{"formula": "gas-phase reaction HfCl3(NHMe) → HfHCl3 + HN=CH2", "xc": "CCSD(T)//PBE0-D3(BJ)", "remark": "not checked against measurements; the saddle lies below the separated products", "one-step activation enthalpy at 298 K [kJ/mol]": 188.5}
{"formula": "the gas-phase oxidative addition RhCl(CO) + CH3CH2I → Rh(C2H5)ClI(CO)", "xc": "ωB97M-V//ωB97X-D3(BJ)", "remark": "this method missed its lab check on activation energies; backside and radical paths weren't searched", "enthalpy of the singlet transition state relative to the separated reactants at 298 K [kJ/mol]": -20.0}
{"formula": "gas-phase silylation Mo(CH2CHCH2)Cp(CO)2 + SiH4 → Mo(SiH3)Cp(CO)2 + CH3CHCH2", "xc": "PBE0-D3(BJ)//ωB97X-D3(BJ)", "remark": "not checked against measurements; part of the path wasn't followed, so the barrier may be higher", "enthalpy of the singlet transition state relative to the separated reactants at 298 K [kJ/mol]": 102.6}
{"formula": "gas-phase reaction SiF3(OEt) → SiHF3 + MeCHO", "xc": "ωB97M(2)//PBE0-D3(BJ)", "remark": "not checked against measurements", "one-step activation enthalpy at 298 K [kJ/mol]": 310.1}
{"formula": "gas-phase ligand exchange Ti(N(CH3)2)4 + Si2H6 → TiH(N(CH3)2)3 + CH3N(CH3)SiH2SiH3", "xc": "ωB97M-V//ωB97X-D3(BJ)", "remark": "not checked against measurements; the saddle lies below the separated products", "enthalpy of the singlet transition state relative to the separated reactants at 298 K [kJ/mol]": 42.2}
{"formula": "gas-phase reaction AlH3 + H2O → AlH2(OH) + H2", "xc": "ωB97M(2)//PBE0-D3(BJ)", "remark": "not checked against measurements; the reactants first form a complex; the barrier from the reactants' complex may be much higher", "single-step enthalpy of the transition state relative to separated reactants at 298 K [kJ/mol]": -19.0}
{"formula": "vapor-phase ligand metathesis of MoO2Br2 with Si2H6 giving MoH(O)2Br and SiH3SiH2Br", "xc": "CCSD(T)//ωB97X-D3(BJ)", "remark": "not checked against measurements; its basis overbinds saddles with such heavy atoms, so the barrier is probably too low", "enthalpy of the singlet transition state relative to the separated reactants at 298 K [kJ/mol]": 108.0}
{"formula": "homogeneous gas-phase silylation step SiH(CH3)3 + SiH4 → CH3SiH(CH3)SiH3 + CH4", "xc": "CCSD(T)//ωB97X-D3(BJ)", "remark": "not checked against measurements", "enthalpy of the singlet transition state relative to the separated reactants at 298 K [kJ/mol]": 325.9}
{"formula": "gas-phase reaction AsH2(nPr) → AsH + C3H8", "xc": "ωB97M(2)//PBE0-D3(BJ)", "remark": "not checked against measurements; the products need a change of spin", "one-step activation enthalpy at 298 K [kJ/mol]": 203.4}
{"formula": "WO2Cl2 + SiH2Cl2 → WO(SiH2ClO)Cl3 (addition, gas phase)", "xc": "ωB97M-V//ωB97X-D3(BJ)", "remark": "not checked against measurements", "enthalpy of the singlet transition state relative to the separated reactants at 298 K [kJ/mol]": 44.4}
{"formula": "the gas-phase ligand exchange TiI4 + SiH2Cl2 → TiHI3 + SiHCl2I", "xc": "ωB97M-V//ωB97X-D3(BJ)", "remark": "not checked against measurements", "enthalpy of the singlet transition state relative to the separated reactants at 298 K [kJ/mol]": 111.9}
{"formula": "gas-phase reaction RuCp(allyl)(CO) + H2 → Ru(allyl)H(CO) + CpH", "xc": "CCSD(T)//PBE0-D3(BJ)", "remark": "not checked against measurements; the saddle lies below the separated products; oxidative addition wasn't searched", "single-step enthalpy of the transition state relative to separated reactants at 298 K [kJ/mol]": 201.6}
{"formula": "the gas-phase reaction SnH3(NiPr2) → SnH3(NHiPr) + propene", "xc": "ωB97M(2)//PBE0-D3(BJ)", "remark": "not checked against measurements", "one-step activation enthalpy at 298 K [kJ/mol]": 257.2}
{"formula": "gas-phase reaction Sn(OEt)4 + NH3 → Sn(NH2)(OEt)3 + EtOH", "xc": "PBE0-D3(BJ)", "remark": "not checked against measurements; the saddle lies below the separated products; the barrier from the reactants' complex may be much higher", "single-step enthalpy of the transition state relative to separated reactants at 298 K [kJ/mol]": -0.6, "S(TS) − ΣS(separated reactants) at 298 K and 1 bar, one step [J/(mol K)]": -163}
{"formula": "gas-phase reaction Zr(OEt)4 + H2S → Zr(OEt)3(SH) + EtOH", "xc": "CCSD(T)//PBE0-D3(BJ)", "remark": "not checked against measurements; the saddle lies below the separated products; the barrier from the reactants' complex may be much higher", "single-step enthalpy of the transition state relative to separated reactants at 298 K [kJ/mol]": 10.3}
{"formula": "gas-phase reaction Ru(chd)(CO)2 + Si(NH2)(OSiH3)3 → RuH(NHSi(OSiH3)3)(chd)(CO)2", "case": "second reactant: a molecular model of an amino group on oxide; surface modeled: silicon oxynitride; chd: 1,3-cyclohexadiene", "xc": "PBE0-D3(BJ)//ωB97X-D3(BJ)", "remark": "not checked against measurements", "enthalpy of the singlet transition state relative to the separated reactants at 298 K [kJ/mol]": 60.5}
{"formula": "the gas-phase reaction PH2(OiPr) → PH2(OH) + propene", "xc": "CCSD(T)//PBE0-D3(BJ)", "remark": "not checked against measurements", "one-step activation enthalpy at 298 K [kJ/mol]": 250.0}
{"formula": "gas-phase reaction TaCl4(NEtMe) → TaHCl4 + MeN=CHMe", "xc": "ωB97M-V//PBE0-D3(BJ) in PySCF", "remark": "not checked against measurements; the saddle lies below the separated products", "one-step activation enthalpy at 298 K [kJ/mol]": 153.0}
{"formula": "abstraction reaction WOCl4 + CH3 → WOCl3 + CH3Cl in the gas phase", "xc": "CCSD(T)//ωB97X-D3(BJ)", "remark": "the same calculation in ωB97M-V missed its lab check on activation energies; strong spin-orbit coupling is left out; its basis overbinds saddles with such heavy atoms, so the barrier is probably too low", "enthalpy of the doublet transition state relative to the separated reactants at 298 K [kJ/mol]": 16.2}
{"formula": "gas-phase conversion of WO2Cl2 to WO2(CH3O)Cl via protonolysis by CH3OH with release of HCl", "xc": "PW6B95-D3(BJ)//ωB97X-D3(BJ)", "remark": "the same calculation in ωB97M-V missed its lab check on activation energies", "enthalpy of the singlet transition state relative to the separated reactants at 298 K [kJ/mol]": 22.2}
{"formula": "gas-phase reaction Ni(Me-amd)2 → Ni(Me-amd)(CH3) + CH3NCNCH3", "case": "Me-amd: N,N'-dimethylacetamidinate", "xc": "RPBE//PBE0-D3(BJ)", "remark": "the same calculation in ωB97M-V missed its lab check on main-group barriers; the saddle lies below the separated products; a bond opens before this saddle, over an unknown barrier; the products need a change of spin", "ΔH‡(298 K), single step [kJ/mol]": 183.5}
{"formula": "gas-phase reaction BBr3 + HF → BFBr2 + HBr", "xc": "r²SCAN-D4//PBE0-D3(BJ)", "remark": "not checked against measurements; the barrier from the reactants' complex may be much higher", "single-step enthalpy of the transition state relative to separated reactants at 298 K [kJ/mol]": 40.0}
{"formula": "the gas-phase ligand exchange SiCl4 + SiH4 → SiHCl3 + SiH3Cl", "xc": "PBE0-D3(BJ)//ωB97X-D3(BJ)", "remark": "not checked against measurements", "enthalpy of the singlet transition state relative to the separated reactants at 298 K [kJ/mol]": 171.1}
{"formula": "gas-phase CH3CH2I activation by Mo(CO)5 through oxidative addition to yield Mo(C2H5)I(CO)5", "xc": "PBE0-D3(BJ)//ωB97X-D3(BJ)", "remark": "the same calculation in ωB97M-V missed its lab check on activation energies; backside and radical paths weren't searched", "enthalpy of the singlet transition state relative to the separated reactants at 298 K [kJ/mol]": 55.0}